Calculated properties

According to r²SCAN + T-matrix and Boltzmann transport, Co on C's site in 4H-SiC in P63mc (4H polytype, quasi-cubic (k) C site, charge +1, Co relaxed off the site, like an interstitial beside a vacancy, no free-carrier scattering, 1e20 defects/cm³, 300 K, relaxation-time approximation) (remark: this method missed its lab check on dopants that give free carriers; the defect's scattering is probably a little low) has a vibrational frequency below which modes carry 50% of the phonon heat flux of 2.4 THz and a phonon MFP at 50% thermal conductivity accumulation of 920 nm.